Simulation summary

| crystal | symmetry | case | method | remark | result |
|---|---|---|---|---|---|
| Bi2O2Te | I4/mmm | - | HISS | - | volume 20 Å3/atom |
| PbHfO3 | R3m | -2.25% biaxial strain in the (0001) plane | WC | - | strain energy per atom 13.27 meV atom⁻¹; mean in-plane stress σ∥ (positive = tensile) -6.556 GPa |
| In2Al3As3Bi2 | Imm2, no. 44 | - | PBEsol | - | bulk modulus B0 53 GPa |
| SrVF6 | R-3m, no. 166 | under biaxial strain of +2% in the (11-20) plane | r²SCANh | - | magnetic moment per atom 0.1 μB/atom |
| BaSrWMoO8 | I-4, no. 82 | - | PBEsol | - | ⟨ε∞⟩ 3.643; static refractive index n(0) averaged over directions 1.909; birefringence Δn (ne − no) 0.002 |
| ZrNiCu4 | F-43m, no. 216 | - | r²SCAN | - | density 8.628 g/cm^3; mean nearest-neighbour distance 2.521 angstrom; unit cell dimension a 6.776 angstrom; average Ni-site bond length (16 nearest neighbors) 2.839 angstrom |
| In2AlP3 | P3m1 | - | PBEsol | - | formation energy from the elements -0.3 eV per atom |
| CoRh2Ni | I-4m2, no. 119 | - | PBEsol | - | bulk modulus B0 241 GPa |
| CaMg3Bi2N6 | P1, no. 1 | - | PBEsol | doubtful | static dielectric constant ε0 13 |
| As2S2Se | R3m, no. 160 | - | LDA | - | hole eff. mass (directional harmonic avg.) 0.337 m_e |
| SrCaN4 | C2, no. 5 | - | PBEsol | - | mean density of states in a window of roughly ±0.2 eV centred on EF 0.427 states/eV per atom; Voigt–Reuss–Hill shear modulus 34.32 GPa; VRH-averaged elastic modulus E 88.52 GPa; VRH Poisson's ratio 0.289; isotropic aggregate VP 5.577 km/s; S-wave velocity of the polycrystalline material 3.036 km/s |
| BaSrCaFeO5 | Imm2, no. 44 | - | OFR2 | doubtful: it includes the strain energy of another functional's geometry | formation energy from the elements -2.5 eV per atom |
| W2Mo2Al3Pt | Cmm2, no. 35 | with the lattice vectors of W2Mo2Ir3Pt | HSE06 | - | mean density of states in a window of roughly ±0.2 eV centred on EF 0.402 states/eV per atom |
| NbAu | Pmma, no. 51 | - | HSE06 | - | lowest optical-branch frequency at the BZ center (negative for an imaginary mode) 58.52 cm⁻¹ |
| TaNiSb | P63/mmc, no. 194 | - | vdW-DF3-opt2 | doubtful | mean density of states in a window of roughly ±0.2 eV centred on EF 0.727 states/eV per atom |
| GeH3Cl | Cmc21, no. 36 | 4.5 GPa | PET-OMat-S+D3(BJ) (machine-learned potential) | - | lowest optical-branch frequency at the BZ center (negative for an imaginary mode) 56.30 cm⁻¹ |